At the r²SCAN level, interstitial O near the interface of SiO2 on Si0.75Ge0.25(001) strained to Si (1.8 Å into the Si0.75Ge0.25 from interface 1, bonded to 2 Si at charge 0, bonded to 2 Si at charge -2) (remark: one site in one model; its rebonding leaves an atom further out short of a bond; the defect moves or rebonds away from this site; its depth differs with its charge; the same calculation in HSE06 missed its lab check) shows an effective correlation energy U (charge -1) of -2.57 eV. At the TASK level, N on the O site near the interface of SiO2 on Si3N4 (0.3 Å into the amorphous SiO2 from interface 2, at a site bonded to 2 Si) (remark: one site in one model; the same calculation in HSE06 missed its lab check) shows an effective correlation energy U (charge 0) of 2.23 eV.